Calculated properties

r2SCAN shifted to the HSE06 gap predicts that CaF6Hf (Cmme) has a refractive index extrapolated to infinite wavelength of 1.53, an electronic dielectric constant of 2.34, a 589 nm refractive index of 1.54, a long-wavelength birefringence of 0.019, a birefringence at a wavelength of 589 nm of 0.020 and a constringence of 97.
r²SCAN gives Co4Fe3Rh (P4/mmm) a V/N of 11.8 Å³ per atom.
r²SCAN predicts that FeCoGa (I4mm) has a shear modulus G of 71.1 GPa, a Young's modulus of 186 GPa, a Poisson coefficient of 0.30, a density of 8.41 g/cm3, a bulk modulus −V(∂P/∂V) of 158 GPa and a universal elastic anisotropy index of 1.7.
r²SCAN gives CGeNbZr (P-3m1) a Zr 4d PDOS at EF (states/eV/Zr atom) of 0.44, a Nb 4d PDOS at EF (states/eV/Nb atom) of 0.57, a Ge 4s PDOS at EF (states/eV/Ge atom) of 0.021, a Ge 4p PDOS at EF (states/eV/Ge atom) of 0.30 and a C 2p PDOS at EF (states/eV/C atom) of 0.077.
r2SCAN+rVV10 gives GeTe2Y3 (C2/m) a ⟨q_Bader⟩(Y) of 1.71 e, a ⟨q_Bader⟩(Ge) of -2.20 e and a ⟨q_Bader⟩(Te) of -1.46 e.
r2SCAN shifted to the HSE06 gap gives RbF·H2O (Pnma) a photon energy at which the direct absorption coefficient reaches 1 μm⁻¹ of 7.79 eV, a calculated optical absorption onset relative to Eg of 0.29 eV, a photon energy at which the direct absorption coefficient reaches 10 μm⁻¹ of 8.72 eV, a direct-transition absorption coefficient α(589 nm) of 0.00 per μm and a photovoltaic efficiency limit of a 0.5 μm film from direct optical transitions of 0.0 %.
r²SCAN gives Au2La3Sn4 (C2/m) a lightness (L*) of 73, an a* (CIELAB colour) of 2, a yellowness (b*) of -1 and a CIELAB chroma C* of 3.
r2SCAN+rVV10 gives Cd2P2Se6 (C2/m) a calculated smallest direct band-gap energy Eg,dir of 2.00 eV.
r2SCAN+rVV10 gives AgCl2Cs2F2 (Cmce) a μ_Ag of 0.47 Bohr magnetons, a μ_Cl of 0.11 Bohr magnetons and a μ_F of 0.12 Bohr magnetons.
r²SCAN predicts that FeNbPt6 (P4/mmm) has an incompressibility of 256 GPa.
r2SCAN shifted to the HSE06 gap predicts that As2O6Rh (C2/m) has a refractive index extrapolated to infinite wavelength of 2.17, an electronic dielectric constant of 4.71, a 589 nm refractive index of 2.27, a long-wavelength birefringence of 0.102, a birefringence at a wavelength of 589 nm of 0.142 and a photon energy at which the direct absorption coefficient reaches 1 μm⁻¹ of 2.66 eV.
HSE06 predicts that TiCl4 (P21/c) has a calculated smallest direct band-gap energy Eg,dir of 4.66 eV and a calculated band gap with SOC of 4.62 eV.
r²SCAN predicts that Gd3Hg2Mg3Zn (P-62m) has a ⟨q_Bader⟩(Gd) of 1.40 e, a ⟨q_Bader⟩(Mg) of 1.25 e, a ⟨q_Bader⟩(Hg) of -2.53 e and a ⟨q_Bader⟩(Zn) of -2.88 e.
r²SCAN predicts that Nb6PtSb (Pm-3) has an ε1 at 633 nm of -7.4 and a dielectric loss factor ε″ at 633 nm wavelength of 36.
r²SCAN gives GdLiSn (P63mc) a spin polarization at the Fermi level of 2 %.
r2SCAN+rVV10 gives C13H10IN3O7 (P-1) a V/N of 10.8 Å³ per atom.